crystal & symmetry & method & remark & formation energy [eV per atom] \\
\hline
Zr$_{3}$Hf$_{2}$N$_{5}$ & R$\bar{3}$m & DFT (PBEsol) & - & -2.0 \\
Al$_{3}$NAs$_{2}$ & Imm2 & DFT (PBEsol) & - & -0.6 \\
Ni$_{8}$GdSi$_{3}$ & C2/c & PBE+U & - & -0.6 \\
ScBP$_{2}$ & P3m1 & DFT-LDA & doubtful: it includes the strain energy of another functional's geometry & -0.5 \\